Ni4Si3B in Pm by DFT-r2SCAN -> bulk modulus K 195 GPa
MgZrN2 (magnesium zirconium nitride) in R-3m, No. 166 by diffusion Monte Carlo on cohesion (with LDA's fixed nodes) -> diffusion Monte Carlo cohesive energy 5.89 eV/atom
Ti3MnSe6S2 in C2/m, No. 12 by r²SCAN+rVV10 -> ρ 4.82 g/cm3, signed distance to the hull of all other phases (positive above) 32 meV/atom, E_coh per atom 4.55 eV/atom, electronic DOS g(EF) 0.15 per eV per atom
α-P3N5 in C2/c, No. 15 by DFT-HSE06 -> calculated minimum direct band gap 5.33 eV
CrHf3N5 (chromium hafnium nitride) in Cmcm, No. 63 by DFT-r2SCAN -> ρ 10.86 g/cm3, signed distance to the hull of all other phases (positive above) 7 meV/atom, E_coh per atom 6.81 eV/atom
Cu5Se3 (copper selenide) in Pmmn, No. 59 by r²SCAN+rVV10 -> ρ 6.86 g/cm3, signed distance to the hull of all other phases (positive above) 48 meV/atom, E_coh per atom 3.72 eV/atom, electronic DOS g(EF) 0.43 per eV per atom
AgGa4GeSb3 in P-43m by r²SCAN+D4 -> formation enthalpy 0.0 eV/atom
VO (vanadium oxide) in C2/m, No. 12, NM calculation by DFT-r2SCAN -> formation enthalpy -2.1 eV/atom; vs expt.: VO (face-centred cubic, Fm-3m): formation enthalpy = -431.8 kJ/mol (298 K)
MnPdAs (manganese palladium arsenide) in Pnma, No. 62 by DFT-r2SCAN -> shear modulus G 24 GPa, E 68 GPa
Nb2Fe in I4/mmm, (103) surface by DFT-PBEsol -> surface energy σ 2.3 J m-2
NbSnO3F in Pna21, No. 33 by G0W0 with the Bethe-Salpeter equation (from r²SCAN) (remark: estimated for the indirect exciton, with the direct one at 3.69 eV) -> calculated optical gap E_opt from G_0W_0 plus the Bethe-Salpeter equation 3.60 eV
Nb2W6Mn in P-3m1, (01-16) surface by DFT-r2SCAN -> surface energy σ 3.2 J m-2